reaction of Nb(OH)3Cl2 with H2O to form Nb(OH)4Cl and HCl in the gas phase
functional: ωB97X-D3(BJ)
Nb-Cl distance (reacting bond in the first reactant): 2.39 Å
Nb-Cl Mayer bond order (reacting bond in the first reactant): 0.88
Hirshfeld charge on the Nb in the first reactant: 0.92 e
H-O distance (reacting bond in the second reactant): 0.96 Å
H-O Mayer bond order (reacting bond in the second reactant): 1.00